a free-standing ZrO2 slab (parent phase: polar orthorhombic Pca21, orientation: (011), cation layers: 8) (polar axis c, with 1 × (O replaced by N on the positive face and O replaced by F on the negative face) per 38 Å² cell) was studied in r2SCAN+rVV10 (remark: not checked against measurements), where its mean bond length of N bound to 4 cations (inside the film) equals 2.13 Å and its mean Bader charge of N bound to 4 cations (inside the film) equals -1.65 e.
Within r2SCAN+rVV10, a free-standing (100) film of 6 cation layers cut from antipolar orthorhombic (Pbca) Hf0.5Zr0.5O2 (indexed on a 10.0 × 5.2 × 5.1 Å cell, Hf and Zr in alternate planes, with 2 × (O replaced by NH) on each face per 27 Å² cell) (remark: not checked against measurements) is found to have a mean bond length of N bound to 4 cations (inside the film) of 2.10 Å and a mean Bader charge of N bound to 4 cations (inside the film) of -1.64 e.
free-standing wz-AlN(0001) (bulk space group P6_3mc, thickness of 6 cation layers) (2×2 cell, with 3 × (NH2⁻ added on the positive face and H⁺ added on the negative face) per 33 Å² cell) was studied in r2SCAN+rVV10 (remark: not checked against measurements), where its average bond length d_avg of N coordinated to 4 metal atoms at the surface with positive polarization charge equals 1.90 angstrom, its average Bader charge on N atoms bonded to 4 cations at the positively polarized surface equals -2.40 e, its average M–NH2 bond length for NH2 attached to 1 metal center at the P+ surface equals 1.84 angstrom, its average Bader charge of NH2 coordinated to 1 cation on the positively polarized surface equals -0.81 e, its ⟨d(M–NH2)⟩ for μ_2-NH2 on the P+ face equals 2.04 angstrom and its average Bader charge qB of NH2 bridging 2 cations on the positively polarised face equals -0.83 e.
Within r2SCAN+rVV10, an unsupported (111) nanosheet comprising 5 cationic layers of m-HfO2 (P21/c) (with 1 × (3 O replaced by 2 N) on each face per 49 Å² cell) (remark: not checked against measurements) is found to have an average metal–nitrogen bond distance for surface N bonded to 4 cations of 2.13 angstrom, a Bader partial charge averaged over surface nitrogen atoms bridging 4 cations of -1.70 e, an average metal–oxygen bond distance for surface O bonded to 2 cations of 2.05 angstrom, a Bader partial charge averaged over surface oxygen atoms bridging 2 cations of -1.32 e, an average metal–oxygen bond distance for surface O bonded to 3 cations of 2.17 angstrom and a Bader partial charge averaged over surface oxygen atoms bridging 3 cations of -1.34 e.